First-principles data

r2SCAN+D4 run on As2TeSe2 (P21/c) finished: E_f = -0.10 eV/atom
DFT (r2SCAN) run on Mn6MoReN8 (F-43m) finished: E_f = -0.51 eV/atom
r2SCAN+rVV10 run on MoSbP (C2/m) finished: E_f = -0.05 eV/atom
r2SCAN+rVV10 run on ZnMnSe2 (Pmn21) finished: E_f = -0.86 eV/atom
DFT (r2SCAN) run on NaGa3Si2N6 (P31m) finished: E_f = -0.94 eV/atom
r2SCAN+rVV10 run on BiScIrO6 (P21/c) finished: E_f = -1.79 eV/atom
DFT (r2SCAN) run on Ti14W6N21 (P-31m), no spin finished: E_f = -1.43 eV/atom
DFT-PBEsol run on diiron nitride (Pbcn) finished: E_f = -0.17 eV/atom [observed: formation enthalpy = -0.9 kcal/mol (ζ orthorhombic)]